TM gives Ti2RuSi2 in C2/m a density of states within about 0.4 eV of the Fermi energy of 0.697 states/eV per atom.

AM05 gives Al3MnOs2 in Cmmm, No. 65 (remark: doubtful: it includes the strain energy of another functional's geometry) a formation energy of -0.3 eV atom⁻¹.